Computed values

compound; space group; method; volume [Å³ per atom]
NbNiGa; F4̄3m; DFT (r2SCAN); 15.5
ScCo₂NiB; P4/mmm; DFT (r2SCAN); 11.6
Rb4Ac3PuO8; R-3m; DFT (r2SCAN); 20.7
SrHgAs₂O₇; P1̄; DFT (r2SCAN); 14.1
YMnGa₄; Cmcm; DFT (r2SCAN); 17.9
Ag3BiF6; P21/c; DFT (r2SCAN); 15.9
K₃PaNb₂O₉; P3̄m1; DFT (r2SCAN); 13.9
NiZr2S4; Cm; DFT (r2SCAN); 19.4
Sc₄Ag₃Sn; P4/mmm; DFT (r2SCAN); 20.6
ZrRhGa₂; Cmcm; DFT (r2SCAN); 16.4
Mn₄AuGeN₂; P6̄m2; DFT (r2SCAN); 12.6
NaPbAlF₆; P3̄1c; DFT (r2SCAN); 14.2
Ni₇SbAs₂; I4/mmm; DFT (r2SCAN); 12.9
Ag₃Au₅; Cmmm; DFT (r2SCAN); 17.4
KInGe₂Cl₈; P1̄; r2SCAN+rVV10; 27.2
La₄Ge₂Bi; I4̄2d; DFT (r2SCAN); 31.3